SnMgO2 in P4mm by vdW-DF-cx -> volume 17.5 Å³/atom
Cu2HgSiSe4 in I-4 by PBE -> volume 23.5 Å³/atom
CoZnO2 in R-3m, initially C2/m by SevenNet-l3i5 (machine-learned potential) -> volume 10.1 Å³/atom
Ba2ZrPbO6 in P4/mmm by PET-OMAD-S+D3(BJ) (machine-learned potential) -> volume 14.9 Å³/atom
CuZnSn2O6 in R3 by PBE -> volume 11.7 Å³/atom
TiTaNbN3 in Imm2, +1% uniaxial strain along [010] by LAK -> volume 10.7 Å³/atom
TiVCo2Si2 in P21/m by PET-OMat-S (machine-learned potential) -> volume 12.5 Å³/atom
SnAsF in F-43m, under 6 GPa by PBE -> volume 18.7 Å³/atom